DFT results

Within WC, Sn substituting for In in InAlPAs (space group R3m) (1 in 7) (remark: doubtful: it includes the strain energy of another functional's geometry) is found to have an energy of substitution of 1.14 eV.